formula  case  method  remark  initial-state contribution to the defect-induced Hf 4f binding-energy shift of an atom 2.8 Å from the defect's center [eV]  initial-state contribution to the defect-induced O 1s binding-energy shift of an atom 2.9 Å from the defect's center [eV]  defect-induced initial-state Ti 2p binding-energy shift for one atom 3.0 Å from the defect center (lower-valued of 2 site types at that distance) [eV]  defect-induced ΔE_B(Ti 2p) (initial state, one atom 3.0 Å from the defect center, higher of 2 distinct values there) [eV]  initial-state contribution to the defect-induced O 1s binding-energy shift of an atom 3.1 Å from the defect's center [eV]  defect-induced Hf 4f BE shift without final-state effects (mean of 2 atoms 3.1 Å from the defect center, lower signed value of the 2 site types there) [eV]
TiN(001)/m-HfO2(010)/TiN(001) (+7.5 O/nm²)  interstitial H (2.1 Å into the monoclinic HfO2(010) from the electrode's outer plane; nearest its centre are H at 0.0 Å, O at 1.0 Å and O at 1.7 Å) in a stack  PBEsol on r2SCAN geometries  atoms' shifts narrowly missed their lab check; one small model of the interface  0.06  -0.01  0.03  0.11  0.01  0.07